DFT results

Formula, Space group, Functional, Result
monoclinic Sr8Ca2La, C2/m, r²SCAN, ⟨V_Bader⟩(Sr) 41.9 Å3; ⟨V_Bader⟩(Ca) 70.6 Å3; ⟨V_Bader⟩(La) 100.8 Å3
La8Cu2Zn, C2/m, r²SCAN, ⟨V_Bader⟩(La) 30.2 Å3; ⟨V_Bader⟩(Cu) 28.9 Å3; ⟨V_Bader⟩(Zn) 32.4 Å3
perovskite PbRuO3, Pnma, r²SCAN, ⟨V_Bader⟩(Pb) 18.2 Å3; ⟨V_Bader⟩(Ru) 10.5 Å3; ⟨V_Bader⟩(O) 11.0 Å3
monoclinic Ca5VO6, C2/m, r2SCAN+U, ⟨V_Bader⟩(Ca) 11.3 Å3; ⟨V_Bader⟩(V) 11.2 Å3; ⟨V_Bader⟩(O) 14.8 Å3
Pd5AgAu2, Pbam, r²SCAN, ⟨V_Bader⟩(Pd) 15.3 Å3; ⟨V_Bader⟩(Ag) 14.8 Å3; ⟨V_Bader⟩(Au) 17.5 Å3
orthorhombic YAuAl3, Pnma, r²SCAN, ⟨V_Bader⟩(Y) 17.0 Å3; ⟨V_Bader⟩(Au) 35.3 Å3; ⟨V_Bader⟩(Al) 14.8 Å3
triclinic TaMo4Se10, P1, r2SCAN+rVV10, ⟨V_Bader⟩(Ta) 13.3 Å3; ⟨V_Bader⟩(Mo) 14.0 Å3; ⟨V_Bader⟩(Se) 24.1 Å3
triclinic Rb2(O2)F6, P1, r²SCAN, ⟨V_Bader⟩(Rb) 26.1 Å3; ⟨V_Bader⟩(O) 10.5 Å3; ⟨V_Bader⟩(F) 15.9 Å3
rhombohedral TaNSe, R-3m, r2SCAN+rVV10, ⟨V_Bader⟩(Ta) 10.7 Å3; ⟨V_Bader⟩(N) 11.3 Å3; ⟨V_Bader⟩(Se) 27.5 Å3
orthorhombic Zr2CdIn, Cmmm, r²SCAN, ⟨V_Bader⟩(Zr) 18.4 Å3; ⟨V_Bader⟩(Cd) 24.0 Å3; ⟨V_Bader⟩(In) 25.7 Å3
orthorhombic barium cuprate, Cmcm, r²SCAN, ⟨V_Bader⟩(Ba) 23.9 Å3; ⟨V_Bader⟩(Cu) 13.2 Å3; ⟨V_Bader⟩(O) 14.4 Å3
tetragonal La2YAlC, P4/mmm, r²SCAN, ⟨V_Bader⟩(La) 25.2 Å3; ⟨V_Bader⟩(Y) 19.3 Å3; ⟨V_Bader⟩(Al) 45.8 Å3; ⟨V_Bader⟩(C) 18.8 Å3
orthorhombic PdPtS2, Pmna, r²SCAN, ⟨V_Bader⟩(Pd) 18.3 Å3; ⟨V_Bader⟩(Pt) 21.1 Å3; ⟨V_Bader⟩(S) 17.9 Å3
Y3CrGa3Ge2, P-62m, r²SCAN, ⟨V_Bader⟩(Y) 16.1 Å3; ⟨V_Bader⟩(Cr) 16.2 Å3; ⟨V_Bader⟩(Ga) 20.8 Å3; ⟨V_Bader⟩(Ge) 26.3 Å3
triclinic C13H9CuN3O3S2, P-1, r2SCAN+rVV10, ⟨V_Bader⟩(Cu) 11.1 Å3; ⟨V_Bader⟩(C) 10.1 Å3; ⟨V_Bader⟩(O) 17.7 Å3; ⟨V_Bader⟩(N) 13.6 Å3; ⟨V_Bader⟩(H) 6.0 Å3; ⟨V_Bader⟩(S) 17.1 Å3
monoclinic Ta4Ni3S16, C2/m, r2SCAN+rVV10, ⟨V_Bader⟩(Ni) 9.3 Å3; ⟨V_Bader⟩(Ta) 11.4 Å3; ⟨V_Bader⟩(S) 22.3 Å3